| crystal | system | method | remark | change in adsorption energy relative to the clean surface (positive = weaker binding) [eV] |
|---|---|---|---|---|
| MeCp-precovered Ru(0001) (1.9 ligands/nm²) with adsorbed NO | 1.59 nm² cell | rev-vdW-DF2 | this method missed its lab check on clean surfaces; the clean surface's cell may differ in width | -0.16 |
| MoO2I2 adsorbed on Mo(110) precovered with 10.7 CO per nm² | 1.12 nm² cell | optB88-vdW//rev-vdW-DF2 | the same calculation in rev-vdW-DF2 missed its lab check on clean surfaces; the layer rearranges into a higher form than its reference, and a lower one may exist; it may split as it lands | 4.76 |